DFT (PBEsol) predicts that the band of the antisymmetric Hf-Cl stretch of Cl bonded to Hf (one mode per cell) at the reacting site after the step Ta-O-H* + HfCl4 → Ta-O-HfCl3* + HCl (earlier: TaCl5 binds at O-H and loses Cl as HCl, then H2O replaces the grafted group's Cl with OH, releasing HCl (four times)) on hydroxylated α-cristobalite SiO2(101) (single silanols, 4.9 OH/nm²) (A_cell = 1.6 nm²) (remark: such values missed their lab check in r2SCAN+rVV10; the product may have lower forms; less sure, as it couples to atoms that were held) has a harmonic frequency of 321 cm-1.
HSE06 hybrid DFT predicts that Be on B's site next to interstitial H in h-BN in P63/mmc (at the measured lattice, charge 0, Cs symmetry, local vibrational mode: the only one, mainly a stretch of N-H) has a harmonic vibrational frequency of 3346 cm-1.
HSE06-D3(BJ) gives the band of the bend of OH bonded to Si (3 modes per cell) at the reacting site before the step O-H* + HfCl4 → O-HfCl3* + HCl on (0001) face of beta-Si3N4 carrying 6.0 OH sites and 6.0 NH sites per nm² (A_cell = 1.5 nm²) (remark: such values missed their lab check in r2SCAN+rVV10) an intensity-weighted mean harmonic frequency of 1003 cm-1.
r²SCAN+rVV10 predicts that the band of the skeletal bend at Si bonded to two C, N and O (mixed with the antisymmetric Hf-O stretch of O bonded to two Hf and Si; the higher in wavenumber of 2 such; one mode per cell) at the reacting site after the step SiMe2(NMe2)2 → SiMe2(NMe2)* + NMe2* on HfO2(-111) (monoclinic, clean surface) (A_cell = 1.3 nm²) (remark: such values missed their lab check in r2SCAN+rVV10; the product may have lower forms; less sure, as it couples to atoms that were held) has a harmonic frequency of 487 cm-1 and a harmonic wavenumber with deuterium substituted for hydrogen of 471 cm-1.
HSE06 at r²SCAN's lattice predicts that a B_Al-V_N pair in wurtzite aluminum nitride (charge +1, Cs symmetry, local vibrational mode: the 2nd highest of 2) (remark: may lie within the host's longitudinal optical band) has a harmonic vibrational frequency of 973 cm-1.
PBEsol at r²SCAN's lattice gives the point defect S_N in alpha-gallium nitride (charge +1, C3v symmetry, local vibrational mode: the 2nd highest of 2, 2-fold degenerate, in a phonon gap) (remark: its lab check passed, but had no case like this) a harmonic vibrational frequency of 392 cm-1.
DFT (PBEsol) gives the band of the antisymmetric Al-C stretch of CH3 bonded to Al (mixed with the skeletal bend at Al bonded to two C and two O; one mode per cell) at the reacting site before the step O-H* + O-AlMe2* → (O)2AlMe* + CH4 (earlier: AlMe3 monomer binds at O-H and loses Me as CH4) on a-InGaZnO4 with 6.9 surface OH sites per nm² (A_cell = 1.2 nm²) (remark: such values missed their lab check in r2SCAN+rVV10; one small patch, and a learned potential made the glass) a harmonic frequency of 664 cm-1.
r²SCAN+rVV10 gives a gain peak (mostly the rock of CH3 bonded to N; the lower in wavenumber of 2 such) in the infrared difference spectrum (after less before, reacting groups only, field normal to the surface, 20 cm-1 line width) of the step HfCp(NMe2)3 → Hf(C5H5)(NMe2)2* + NMe2* on bare Si(100), with buckled dimers (p(2×2)) (1.2 nm² cell) (remark: the product may have lower forms) a harmonic frequency of 1063 cm-1.
r²SCAN+rVV10 gives the band of the symmetric Pt-C stretch of CH3 bonded to Pt (one mode per cell) at the reacting site after the step Pt(MeCp)Me3 → C9H15Pt* + H* (Pt(MeCp)Me3 dissociates at a C-H bond of the ring's methyl) on bare Ru(0001) (1.0 nm² cell) (remark: such values missed their lab check in r2SCAN+rVV10; the product may have lower forms) a harmonic frequency of 576 cm-1 and a harmonic wavenumber with deuterium substituted for hydrogen of 527 cm-1.
DFT (PBEsol) predicts that the band of the symmetric W-N stretch of N bonded to two C and two W (mixed with the torsion of CH3 bonded to N; one mode per cell) at the reacting site after the step SiMe3(NMe2) → SiMe3* + NMe2* on θ_O = 0.5 ML on W(110), threefold hollow sites, (2×1) (A_cell = 1.1 nm²) (remark: such values missed their lab check in r2SCAN+rVV10; the product may have lower forms) has a harmonic frequency of 321 cm-1.
r2SCAN meta-GGA gives the point defect O_i in zinc-blende indium phosphide (charge 0, C1 but nearly Cs symmetry, local vibrational mode: the 4th highest of 5 found about its light atoms, mostly of atoms other than the defect's O) (remark: the defect has a further local mode, which wasn't calculated; may lie within the host's longitudinal optical band) a harmonic vibrational frequency of 354 cm-1.
r²SCAN+rVV10 predicts that the band of the C-O stretch of CO bonded to Mo (the higher in wavenumber of 2 such; one mode per cell) at the reacting site after the step Mo(CO)6 → Mo(CO)5* + CO* on clean Al(111) (A_cell = 1.1 nm²) (remark: such values missed their lab check in r2SCAN+rVV10; the product may have lower forms) has a harmonic frequency of 2104 cm-1.
RPBE at r²SCAN's lattice predicts that Al on La's site next to a vacancy of O in hexagonal La2O3 in P-3m1 (charge -1, at a 4-fold site of O, C1 but nearly Cs symmetry, local vibrational mode: the highest of 2) (remark: its lab check passed, but had no case like this) has a harmonic vibrational frequency of 553 cm-1.
r²SCAN+rVV10 predicts that the band of the rock of CH2 bonded to two C (mixed with the rock of CH3 bonded to C; the lower in wavenumber of 2 such; one mode per cell) at the reacting site after the step Ru(EtCp)2 → C14H17Ru* + H* (Ru(EtCp)2 dissociates at a C-H bond of an ethyl's CH3) on Ir(111), with a quarter layer of O in fcc hollows (2×2) (A_cell = 1.0 nm²) (remark: such values missed their lab check in r2SCAN+rVV10; the product may have lower forms) has a harmonic frequency of 784 cm-1.
HSE06 hybrid DFT predicts that a Cl_Se-V_Se pair in 2H-tungsten diselenide in #194 (2H polytype, at the measured lattice, charge +1, C3v symmetry, local vibrational mode: the only one) (remark: may lie within the host's longitudinal optical band) has a harmonic vibrational frequency of 334 cm-1.
DFT (PBEsol) gives the band of the antisymmetric N-C stretch of CH3 bonded to N (mixed with the rock of CH3 bonded to N; the lower in wavenumber of 2 such; one mode per cell) at the reacting site after the step Hf(NMe2)4 → Hf(NMe2)3* + NMe2* on unpassivated Ge(100) reconstructed into asymmetric dimers with p(2×2) periodicity (A_cell = 1.3 nm²) (remark: another conformer than in r2SCAN+rVV10; the product may have lower forms) a harmonic frequency of 1016 cm-1.
r²SCAN+rVV10 gives the band of the rock of CH3 bonded to In (2 modes per cell) at the reacting site after the step InMe3 → InMe2* + Me* on clean Mo(110) (A_cell = 1.1 nm²) (remark: such values missed their lab check in r2SCAN+rVV10; the product may have lower forms) an intensity-weighted mean harmonic frequency of 685 cm-1 and a harmonic wavenumber with deuterium substituted for hydrogen of 518 cm-1.
r²SCAN+rVV10 predicts that the band of the symmetric Co-O stretch of O bonded to three Co (one mode per cell) at the reacting site after the step MoO2Cl2 → MoOCl2* + O* on clean Co(0001) (A_cell = 0.8 nm²) (remark: such values missed their lab check in r2SCAN+rVV10; the product may have lower forms) has a harmonic frequency of 572 cm-1.
r²SCAN+rVV10 predicts that a gain peak (mostly the O-H stretch of hydrogen-bonded OH bonded to two Al and Zn) in the infrared difference spectrum (after less before, reacting groups only, field normal to the surface, 20 cm-1 line width) of the step O-SiMe3* + ZnEt2 → O-ZnEt* + SiMe3Et (earlier: SiMe3(NMe2) binds at O-H and loses NMe2 as HNMe2) on hydroxylated α-Al2O3(0001), with 15.3 bridging OH per nm² (1.4 nm² cell) (remark: such values missed their lab check in r2SCAN+rVV10; the product may have lower forms) has a harmonic frequency of 3516 cm-1.
PBEsol at r²SCAN's lattice gives a Be_Al-Te_As pair in B3 aluminum arsenide (charge 0, C3v symmetry, local vibrational mode: the only one, 2-fold degenerate) a harmonic vibrational frequency (64-site supercell, single k-point) of 511 cm-1.
RPBE at r²SCAN's lattice gives a P_Si-H_i pair in ZrSiO4 (zirconium silicate) in #141 (charge 0, Cs symmetry, local vibrational mode: the 3rd highest of 5, a bend or wag of H across its bond to P) (remark: may lie within the host's longitudinal optical band) a harmonic vibrational frequency of 1078 cm-1.
rev-vdW-DF2 predicts that the band of the P-P stretch of PH2 bonded to P (one mode per cell) at the reacting site after the step PH3(g) + H* → PH2* + H2(g) (at a surface P atom; with one H on each dimer) on H-covered In0.5Ga0.5P(001) 2×2 surface (A_cell = 1.3 nm²) (remark: the product may have lower forms) has a harmonic frequency of 446 cm-1.
r2SCAN meta-GGA gives C on Si's site next to a vacancy of Si in zinc-blende SiGe in F-43m (an ordered alloy, charge -1, Cs symmetry, local vibrational mode: the 2nd highest of 3) (remark: the ground state's spin is unsure; a nearby empty level may soften the modes too much; the cell may be too small) a harmonic vibrational frequency of 520 cm-1, a harmonic vibrational frequency (64-site supercell, single k-point) of 502 cm-1 and an ω_harm (¹²C → ¹³C at the defect's C) of 501 cm-1.
PBEsol at r²SCAN's lattice predicts that an Al_Si-O_i pair in 4H-silicon carbide (4H polytype, charge 0, Cs symmetry, local vibrational mode: the highest of 2, mainly a stretch of C-O) has a harmonic vibrational frequency of 1226 cm-1.